Simulation summary

C4H4O2N2 (P21/c) by r2SCAN+rVV10 -> average partial charge on carbon by Bader partitioning 0.44 e, average partial charge on hydrogen by Bader partitioning 0.21 e, average partial charge on oxygen by Bader partitioning -0.61 e, average partial charge on nitrogen by Bader partitioning -0.69 e
AcCaPH2 (Cmcm) by r²SCAN -> hole effective mass along the c axis 0.15 mₑ, hole effective mass along a 0.92 mₑ, effective mass of holes in the b direction 1.0 mₑ
CuMg11Y (C2/m) by r²SCAN -> number of 4d electrons per yttrium atom in filled states 2.8, barycentre of the filled part of the Y 4d band referenced to the Fermi energy -1.13 eV, number of 3d electrons per copper atom in filled states 9.9, barycentre of the filled part of the Cu 3d band referenced to the Fermi energy -2.98 eV
AuAgTa (P4/nmm) by r²SCAN -> elastic stiffness C11 249 GPa, elastic stiffness C12 107 GPa, elastic stiffness C13 116 GPa, elastic stiffness C33 209 GPa, elastic stiffness C44 51.8 GPa, elastic stiffness C66 3.3 GPa
UScMg2O6 (R3) by r2SCAN+U -> average Bader volume of Mg 4.8 Å³, average Bader volume of Sc 8.6 Å³, average Bader volume of U 15.3 Å³, average Bader volume of O 14.2 Å³
KTlB2Cl8 (R-3) by r2SCAN+rVV10 -> number of 3p electrons per chlorine atom in filled states 5.3, occupied Cl 3p band center relative to the valence band maximum -1.67 eV
IrRu3O8 (Immm) by r²SCAN -> Pugh ratio (K/G) 2.46, longitudinal sound velocity 7.05 km s⁻¹, S-wave velocity VS 3.62 km s⁻¹, average acoustic velocity 4.06 km s⁻¹, Debye temperature (ΘD) 551 K, minimum lattice contribution to the thermal conductivity 1.7 W/(m·K)
InCoFeHf (F-43m) by r²SCAN -> relative change in magnetic moment per unit volumetric strain, (dM/M)/(dV/V) 1.46, bulk modulus B 130 GPa